Compound	Case	Functional	Remark	XPS chemical shift ΔEb of the In 3d level relative to its mean in the defect-free film [eV]
a-InGaZnO4 model prepared by cooling at 270 K/ps	In atom (with a share of the trapped electrons; neighbours O at 2.22, 2.32 and 2.52 Å; nearest metal Zn at 3.06 Å; 3.89 Å from the defect) at interstitial H (charge -1; as a hydroxyl; nearest metals Zn at 2.4 Å, Ga at 2.4 Å, Ga at 2.8 Å, Ga at 3.4 Å and Ga at 3.6 Å)	HSE06 ΔSCF on r2SCAN geometries	not checked against measurements; a learned potential made the glass; metals trap two of the electrons, and in HSE06 such forms are almost never as stable as charge +1; includes a lasting rearrangement of the glass; without the cell's charged background, about 0.2 eV higher per unit of positive charge	-0.23